Simulation summary

YRh2Si2 [I4/mmm]
functional: DFT-r2SCAN
C_abs/V of a small sphere in water (400–700 nm): 22 μm²/μm³
C_abs/V of a small sphere in water (700–1350 nm): 4.9 μm²/μm³